Compound  Symmetry  Case  Functional  Remark  a_iso(¹¹⁹Sn) [MHz]  Anisotropic ¹¹⁹Sn hyperfine coupling constant b (A∥ = a + 2b) [MHz]
rutile SnO2  P42/mnm  Al on Sn's site next to Al on Sn's site, charge -1, spin 1/2, about Cs symmetry, nucleus: Sn with 6 O at 2.05 to 2.10 Å, 4.69 Å from the atom with the most spin, mean of 2 alike  r2SCAN on HSE06 geometries  the isotropic part lacks core polarization  24.0  -1.02